## non-crystalline InGaZnO4 formed by cooling at 3 kelvin per picosecond, O atom (bonded to 2 In and 1 Zn; 3.16 Å from the defect) at interstitial H (charge +1; as a hydroxyl; nearest metals Ga at 2.5 Å, Ga at 2.6 Å, In at 2.6 Å, In at 2.7 Å and In at 2.7 Å)
LAK on r²SCAN geometries results
remark: such values missed their lab check; a learned potential made the glass
¹⁷O quadrupole coupling C_Q (eQV_zz/h): 4.09 MHz